Calculations on SnGeO4 (Imm2) with PBE yield a configurational energy (Cmmm ordering taken as zero) of -1.960 meV/atom.
With CHGNet 0.3.0+D3(BJ) (machine-learned potential), we obtain for alpha-aluminum phosphate (+1.6% biaxial strain in the (0001) plane) a ΔE vs. the undeformed cell of 0.910 meV/atom and a half-trace of the in-plane stress tensor (compression negative) of 0.725 GPa.
With PBE0@PBE, we obtain for ordered Al₀.₇₅In₁.₂₅O₃ (P1) a calculated minimum direct band gap of 4.032 eV.
With GW (G0W0 from PBE), we obtain for Al₂GaPAs₂ (P3m1) (+1% biaxial strain in the (0001) plane) a calculated minimum direct band gap of 2.140 eV.
With PBE, we obtain for Ti2Fe12Ni9Si6 (Fm-3m) a lattice constant a of 11.19 Å.
With SevenNet-l3i5 (machine-learned potential), we obtain for Ti₂HfPb₃O₉ (P4mm) (remark: doubtful: it relaxed to a cell whose proportions differ from the given one's by over 8%; without LO-TO splitting) a highest optical phonon frequency at Γ of 871 1/cm.
Calculations on zinc metasilicate (C2/m) with LDA yield an electron band mass of 0.35 m_0.
Calculations on TaSbO₅ (I4mm) (at 2 GPa) with HSE06@PBE yield a calculated bandgap of 3.95 eV.